{"formula": "clean Si(111)-2×2 with adatoms", "case": "band of the umbrella of SiH3 bonded to Si (one mode per cell) at the reacting site after the step SiH4(g) → SiH3* + H* (at an adatom and the nearest rest atom (bare Si and bare Si)), cell covering 1.5 square nanometres", "xc": "PBEsol", "remark": "not checked against measurements; the product may have lower forms", "infrared intensity (per cell, field normal to the surface) [km/mol]": 71}
{"formula": "α-cristobalite SiO2(101) with 4.9 single silanols per nm²", "case": "band of the antisymmetric Si-H stretch of SiH2 bonded to I and O (one mode per cell) at the reacting site before the step O-SiH2I* + H2O → O-SiH2(OH)* + HI (earlier: SiH2I2 binds at O-H and loses I as HI), 1.6 nm² cell", "xc": "rev-vdW-DF2", "remark": "not checked against measurements", "infrared intensity (per cell, field normal to the surface) [km/mol]": 10}